When MgHfIrTl in F-43m, no. 216 (at the lattice parameters of MgHfIrAl) is calculated with rSCAN, the theoretical bandgap is 1.0 eV.